Simulation summary

We ran GGA-PBEsol on MoTi₂Cd (#123) and found that its Debye temperature derived from elastic moduli is 308.4 K.
When PdZr₃ (#223) is calculated with HISS, the polycrystalline Poisson's ratio ν (Hill average) is 0.404, the aggregate compressional wave velocity V_P is 4.535 km/s, the isotropic aggregate V_S is 1.823 km/s and the Debye temperature derived from elastic moduli is 224.6 K.
We ran r2SCAN+rVV10 on Si9C7 (P3m1) and found that its volume per atom is 11.3 Å³/atom.
We ran PET-OMat-S (machine-learned potential) on Ru₂PuSi₂ (#69) (+3.6% (001) biaxial strain) (remark: not the ground state) and found that its strain-induced change in total energy is 35.16 meV per atom and its average in-plane normal stress (+ tensile, − compressive) is 9.468 GPa.
When AuAgPb₄O₆ (#63) (under an applied pressure of 20 GPa) is calculated with r²SCAN, the average electron effective mass is 0.22 m_0.
We ran rev-vdW-DF2 on Sn₄HfSe₁₀ (#164) (-1% (0001) biaxial strain) and found that its hole eff. mass (directional harmonic avg.) is 0.291 m_0, its strain-induced change in total energy is 2.026 meV per atom and its average in-plane normal stress (+ tensile, − compressive) is -1.217 GPa.
We ran GGA-PBEsol on Co₂RuW₂Si₄ (#156) and found that its elastic modulus C33 is 369.7 GPa, its elastic modulus C44 is 79.50 GPa, its polycrystalline Poisson's ratio ν (Hill average) is 0.319, its aggregate compressional wave velocity V_P is 6.093 km/s, its isotropic aggregate V_S is 3.142 km/s and its Debye temperature derived from elastic moduli is 431.6 K.
We ran GGA-PBEsol on Ga3AlPSb3 (Pmm2) and found that its Debye temperature derived from elastic moduli is 288.8 K.